Computed values

crystal & system & method & remark & ionization potential (IP) [eV] \\
\hline
wolframite-type nickel tungstate(001) & 5.0 Å thick & DFT (PBE) & - & 6.6 \\
Sn3PbO4 & neutral Sn vacancy (site 2 of 2) in a sheet, 32-atom cell & r²SCAN+rVV10 & doubtful & 5.6 \\